Crystal & Symmetry & Functional & Modulus of rigidity [GPa] & E [GPa] & Poisson coefficient & Volumetric mass density [g/cm3] & Inverse volume compressibility [GPa] & Universal anisotropy index A^U \\
\hline
triclinic C$_{16}$H$_{20}$CaO$_{12}$P$_2$ & P$\bar{1}$ & r2SCAN+rVV10 & 10.2 & 26.4 & 0.29 & 1.73 & 17.3 & 2.2 \\
tetragonal PdCu$_3$Zn$_4$ & I4/mmm & DFT-r2SCAN & 43.0 & 117 & 0.36 & 9.00 & 140 & 5.9 \\
orthorhombic La$_3$Au$_2$Zn$_9$ & Immm & DFT-r2SCAN & 29.0 & 77.6 & 0.34 & 8.52 & 79.0 & 0.46 \\
orthorhombic Y$_2$Rh$_2$Si$_3$ & Cmcm & DFT-r2SCAN & 75.8 & 192 & 0.27 & 6.33 & 137 & 0.17 \\